Crystal	Case	Theory	Remark	⁷¹Ga C_Q [MHz]
InGaZnO4 (amorphous, low density, 5.53 g/cm³)	Ga atom (bonded to 4 O; 2.91 Å from the defect) at an O vacancy (charge +2; the missing O was bonded to 2 In and 1 Ga; nearest metals In at 2.4 Å, In at 2.5 Å, Ga at 2.9 Å, Ga at 3.0 Å and Zn at 3.1 Å)	HSE06 on r2SCAN geometries	such values missed their lab check; a learned potential made the glass	14.8